Calculated properties

formula & symmetry & system & method & remark & result \\
\hline
Lu2AsBi & R-3m, No. 166 & - & CHGNet 0.3.0 (machine-learned potential) & without LO-TO splitting & highest Γ-point phonon frequency 146 cm⁻¹ \\
MgZnO2 & P4/mmm & +1% uniaxial strain along [110], other dimensions held & r2SCAN & - & strain energy per atom 0.746 meV atom⁻¹; σ (uniaxial, tension positive) 2.633 GPa \\
LiAlTe2O8 & C2/m & - & SevenNet-0+D3(BJ) (machine-learned potential) & - & V/N 12.1 Å3/atom \\
ordered Ba3Sr0.5Ca1.5Mg & Imm2, No. 44 & - & PBEsol & - & mass per unit volume 3.373 g/cm^3; average nearest-neighbour interatomic distance 3.786 Å; cell length a 6.289 Å; cell length b 18.89 Å; lattice parameter c 8.954 Å; mean bond length at the Sr site for 8-fold coordination 3.988 Å \\
nickel oxide (NiO2) & P63mc, No. 186 & +1.5% biaxial strain in (0001), no Poisson relaxation & r2SCAN+D3(BJ) & - & softest optical mode frequency at q = 0 (negative if unstable) 33.59 cm⁻¹ \\
Hg4Mg2Se5Te & P3m1, No. 156 & - & r2SCAN & - & mass per unit volume 6.441 g/cm^3; average nearest-neighbour interatomic distance 2.653 Å; cell length a 4.373 Å; lattice parameter c 21.39 Å; avg. NN distance at the Hg site (4 neighbors) 2.699 Å \\
rubidium sodium yttrium chloride (RbNa2YCl6) & R3, No. 146 & - & TASK & doubtful & harmonic mean of the directional hole effective masses 4.456 mₑ \\
AlB2-type TiB2 & - & ε_biax = +2.4% in the (10-10) plane & HSE06 & - & near-Fermi-level density of states (DOS, window half-width ≈ 0.2 eV) 0.106 states/eV per atom; strain energy per atom 19.45 meV atom⁻¹; mean in-plane normal stress in the tension-positive convention 14.79 GPa \\
BaZnAg3 & I4mm & - & LDA & - & ΔH_f -0.16 eV atom⁻¹ \\
MgBi2ZrO6 & R-3 & - & SCAN+rVV10 & - & V/N 13.4 Å3/atom \\
Ba2SrTeO6 & R-3 & - & PBEsol & without LO-TO splitting & highest Γ-point phonon frequency 710 cm⁻¹ \\
Al-Au-Cu compound Al2AuCu9 & P-3m1, No. 164 & - & EAM (force field) & - & G_Hill 18.15 GPa; polycrystalline Young's modulus (Hill) 51.15 GPa; highest zone-center phonon frequency of the computed cell 285.7 cm⁻¹; energy relative to the composition-weighted average of AuCu3 and AlCu3 in their Pm-3m forms -1.234 meV atom⁻¹; Hill-averaged Poisson ratio 0.409; longitudinal sound velocity v_l (polycrystalline) 3.703 km s⁻¹ \\
Y-Hf-Pt-Al compound YHfPt4Al2 & P-6m2, No. 187 & - & HSE06 & doubtful: it includes the strain energy of another functional's geometry & ΔH_f -1.32 eV atom⁻¹ \\
ordered SnGe1.5Si0.5N4 & R3m, No. 160 & under uniaxial strain of -1.5% in the [0001] direction & PBEsol & - & strain energy per atom 3.134 meV atom⁻¹; σ (uniaxial, tension positive) -6.234 GPa \\
calcium tantalum oxide (CaTa2O6) & P4/mmm, No. 123 & - & HSE06 & - & mass per unit volume 6.875 g/cm^3; average nearest-neighbour interatomic distance 2.032 Å; cell length a 3.906 Å; lattice parameter c 7.882 Å; avg. NN distance at the Ca site (12 neighbors) 2.686 Å \\
Cr-Rh compound CrRh4 & I4/m, No. 87 & - & PET-OMat-S (machine-learned potential) & - & softest optical mode frequency at q = 0 (negative if unstable) 147.0 cm⁻¹ \\
Ga2NP & P3m1, No. 156 & - & PBEsol & - & direction-averaged ω_p 1.783 eV; unscreened plasma energy in the basal plane 1.951 eV; ω_p ∥ c 1.389 eV; ⟨ρλ⟩ (orientational average) 74.04 10⁻¹⁶ Ω m²; product of resistivity and electron mean free path in the ab plane 57.74 10⁻¹⁶ Ω m²; ρλ figure of merit for c-axis transport 170.0 10⁻¹⁶ Ω m² \\
ordered Al0.5Ga1.5S3 & P1, No. 1 & - & PBEsol+D3(BJ) & - & ΔH_f -0.86 eV atom⁻¹ \\
copper cadmium gallium sulfide (CuCd2GaS4) & I-4, No. 82 & - & MVS & - & conduction-band effective mass 0.19 mₑ \\
Y3Ir2CuAl3 & P-62m & - & TM & doubtful: it includes the strain energy of another functional's geometry & ΔH_f -0.67 eV atom⁻¹ \\
AgHS & Aem2, No. 39 & - & PET-OMat-S+D3(BJ) (machine-learned potential) & without LO-TO splitting & highest Γ-point phonon frequency 2377 cm⁻¹ \\
V-Ni-Pd compound VNi2Pd & P4/mmm, No. 123 & - & PBEsol+SOC & - & total magnetic moment per atom 0.28 μB per atom \\
PbZnCuAgSe4 & I-4, No. 82 & - & PET-OMat-S (machine-learned potential) & - & ΔH_f -0.31 eV atom⁻¹ \\
ordered Sn0.75Si0.25O2 & Immm, No. 71 & - & PET-OMAD-S (machine-learned potential) & without LO-TO splitting & highest Γ-point phonon frequency 796 cm⁻¹ \\